DFT results

PBE+U run on TbEu2Co3Pb (Cmcm) finished: formation energy = 0.0 eV per atom
r2SCAN run on Rb3TaO8 (I-42m) finished: formation energy = -1.6 eV per atom
r2SCAN+rVV10 run on MoPtS3Se (Pm) finished: formation energy = -0.5 eV per atom
PBE run on GeSi5C5Sn (P3m1) (remark: doubtful: it includes the strain energy of another functional's geometry) finished: formation energy = 0.3 eV per atom
LDA run on cubic Rb3Bi (Fm-3m) finished: formation energy = -0.5 eV per atom
PBE run on cubic double perovskite ScPb2TaO6 (remark: doubtful: it includes the strain energy of another functional's geometry) finished: formation energy = -2.3 eV per atom
SCAN run on TiZrN2 (P4/mmm) (remark: doubtful: it includes the strain energy of another functional's geometry) finished: formation energy = -1.9 eV per atom
TPSS run on Ba2OsAlO6 (Fm-3m) (remark: not the ground state) finished: formation energy = -2.3 eV per atom
PET-OMat-S (machine-learned potential) run on SbB3N4 (Pmm2) (remark: doubtful: it includes the strain energy of another functional's geometry) finished: formation energy = 0.0 eV per atom
PET-MAD-S 1.6 (machine-learned potential) run on InBPSb (P3m1) finished: formation energy = 0.0 eV per atom
r2SCAN run on TiWSi4 (Cmmm) finished: formation energy = -0.3 eV per atom
RPBE run on BaRu2P2 (I4/mmm) finished: formation energy = -0.9 eV per atom
r2SCAN run on SrBaF4 (P4/mmm) (remark: doubtful: it includes the strain energy of another functional's geometry) finished: formation energy = -4.2 eV per atom
LAK run on diindium trioxide (Pnma) (remark: doubtful: it includes the strain energy of another functional's geometry) finished: formation energy = -1.8 eV per atom [lab value: In2O3 (Ia-3): formation enthalpy -221.5 kcal/mol (298 K)]
revPBE run on ScNb2VB4 (P1), P1 order with 50% unlike pairs (remark: doubtful: it includes the strain energy of another functional's geometry) finished: formation energy = -0.7 eV per atom
r2SCAN run on C15 CaAl2 (Fd-3m) finished: formation energy = -0.4 eV per atom [lab value: formation enthalpy -100 kJ/mol]